rhombohedral Al₂ScInN₄ (space group R3m)
functional: PBEsol
calculated widest gap near the Fermi level: 1.503 eV
calculated gap between filled and empty levels: 1.503 eV

trigonal lithium iodate (space group P3), substitutional Sn impurity at the I site, 1 of 6 replaced
functional: r2SCANh
calculated widest gap near the Fermi level: 3.128 eV
calculated gap between filled and empty levels: 0.000 eV
net spin moment of the cell: 1 μB
largest spin moment on one atom: 0.186 μB
lab value: undoped LiIO3 (P63): band gap = 4.0 eV (298 K)

tetragonal aluminum monophosphide (space group I-4m2), substitutional Zn impurity at the Al site, -2% biaxial strain in the (001) plane, 1/16 doping
functional: PBEsol
calculated widest gap near the Fermi level: 1.220 eV
calculated gap between filled and empty levels: 0.000 eV
lab value: undoped AlP (zincblende, F-43m): band gap = 2.43 eV (300 K, indirect)

B3 magnesium selenide, substitutional Fe impurity at the Mg site, 1 of 27 replaced
functional: r2SCANh
remark: doubtful
calculated widest gap near the Fermi level: 2.392 eV
lab value: undoped MgSe (zincblende, F-43m): band gap = 4.0 eV